According to harmonic transition-state theory on r2SCAN+rVV10//rev-vdW-DF2, the reaction H2* → 2 H* on Ir(211) precovered with 2.2 hfac per nm² (1.82 nm² cell, hfac: hexafluoroacetylacetonate) (remark: the same calculation in rev-vdW-DF2 missed its lab check on clean surfaces' barriers; any barrier to entering the layer is left out; the saddle is mainly another motion than the bond's breaking) has a log10(sr) at 300 °C, with sr the reactive sticking coefficient without blocking by the layer of 0.0.

According to G0W0@ωB97X-D3(BJ)//ωB97X-D3(BJ), gaseous WO(OH) (name: hydroxooxotungsten) (remark: not checked against measurements) has a BE of occupied level 7 (levels counted from the highest, degeneracies grouped) of 13.3 eV, a BE of occupied level 8 (levels counted from the highest, degeneracies grouped) of 13.6 eV, a BE of occupied level 9 (levels counted from the highest, degeneracies grouped) of 18.0 eV, a BE of occupied level 10 (levels counted from the highest, degeneracies grouped) of 27.8 eV and a BE of occupied level 11 (levels counted from the highest, degeneracies grouped) of 31.1 eV.

At the LC-ωPBE-D3(BJ)/SMD//B3LYP-D4 with no outer waters and a literature proton hydration energy level, the aqueous half-reaction [Ni(HO2)(H2O2)(O2)(H2O)3] + e⁻ ⇌ [Ni(HO2)3(H2O)3]⁻ (ligand, in any protonation state: peroxide) (remark: the same calculation in ωB97M-V/SMD missed its lab check; the method's mean absolute error on like measurements is 0.44 V; a ligand is largely a radical, so the oxidation state is only formal) shows an E°_red (vs. SHE) of -0.02 V.

According to r2SCAN + T-matrix and Boltzmann transport, the point defect P_{O} in rutile SnO2 (q = +3, P relaxed off-site to a vacancy–interstitial-like geometry, no electron–phonon scattering, isotropic average) (remark: this method missed its lab check on dopants that give free carriers; the defect's scattering is probably a little low) has a phononic thermal conductivity at 300 K with 1 × 10¹⁷ defects per cubic centimeter of 47.0 W m-1 K-1, a κ_lat(300 K) at a defect concentration of 1×10¹⁸ cm⁻³ of 46.1 W m-1 K-1, a phonon contribution to the thermal conductivity at 300 K with 1 × 10¹⁹ defects per cm³ of 39.2 W m-1 K-1, a phonon thermal conductivity at 300 K and a defect density of 1 × 10²⁰ cm⁻³ of 20.5 W m-1 K-1 and a lattice thermal conductivity κL (300 K, 1e21 defects/cm³) of 7.03 W m-1 K-1.

At the r2SCAN on HSE06 geometries level, the Y_{Al}–V_{Al} center in AlN (charge -1, spin 1, about Cs symmetry, nucleus: Y with 5 N at 2.10 to 2.59 Å, part of the defect, 4.19 Å from the atom with the most spin) (remark: the isotropic part lacks core polarization) shows a ⁸⁹Y isotropic hyperfine coupling constant of 0.87 MHz and a ⁸⁹Y dipolar hyperfine coupling constant T (A∥ = A_iso + 2T) of -0.73 MHz.

At the HISS level, substitutional F at the O site in a-InGaZnO with In:Ga:Zn = 2:1:2 (averaged over sites) (remark: a learned potential made the glass; not checked against measurements; a lower hop is often missed; one hop doesn't show how mobile it is) shows a lowest single-hop migration barrier of F, charge +1 of 1.59 eV.

According to RPBE//rev-vdW-DF2, the decomposition of surface-bound CH3OH to surface-bound CH2OH and H on Mo(321) with 2.7 coadsorbed CH2CHCH2 per nm² (1.11 nm² surface supercell) (remark: not checked against measurements) has an energy of reaction with all species adsorbed separately of -0.26 eV.

At the r2SCAN+rVV10 level, the ligand transfer F* + HBr → Br* + HF, which hands Br to a top Hf atom (originally bonded to 6 F) on HfF4 (amorphous) (surface unit cell of 1.39 nm²) (remark: this method missed its lab check on barriers; one site of one small amorphous model) shows an Ea from the adsorbed state of 0.35 eV, a transition-state energy vs. reactants at infinite separation of -0.18 eV, an activation energy of the reverse reaction, measured from the adsorbed products of 0.25 eV and an effective barrier including desorption, defined as the largest rise from any state to a later state of 0.70 eV.

According to PBE0-D3(BJ)//ωB97X-D3(BJ), the gas-phase dissociative electron attachment e⁻ + Hf(NiPr2)(OMe)3 → Hf(NiPr2)(OMe)2⁻ + OCH3 (remark: not checked against measurements) has a thermodynamic threshold (T = 0 K) of 4.75 eV.

At the r2SCAN+rVV10 level, the reaction Si-O + H2S → Si-SH + H-O of one molecule with one Si-O bond in amorphous phosphosilicate with a 1:8 phosphorus-to-silicon atom ratio (represented by Si32P4O74) (pre-reaction complex at a representative 1.61 Å Si–O bond, attacked Si coordinated by 4 O, leaving O by 2 Si at 158° to that bond) (remark: the glass is a bond-switching model) shows a Si···O separation of the attacked centre and the leaving atom of 1.62 Å, a d(Si–S) between the attacked atom and the S from the molecule of 4.01 Å, a r(S_mol···H_transferred) of 1.34 Å and a d(O_leaving–H_transferred) of 4.00 Å.

According to r2SCAN ΔSCF on r2SCAN+rVV10 geometries, an F atom (bonded to 3 La of the surface; F-surface La 2.36 to 2.98 Å) of reacted XeF2 (split into Xe (on La) and 2 × F (on La)) on bare hexagonal La2O3(0001) (coverage 0.83 per nm²) (remark: not checked against measurements; other products may be lower; a little less sure, as it converged slowly) has a F 1s XPS chemical shift referenced to the F atom bonded to Xe in the free XeF2 molecule of -3.14 eV and a F 1s BE shift due to final-state effects, referenced to F bound to Xe in XeF2 vapor of -1.10 eV.

According to DFT (r2SCAN), Te diffusion in fcc Rh (bulk) (remark: this method missed its lab check) has a diffusion activation energy Q, including any defect formation of 3.14 eV.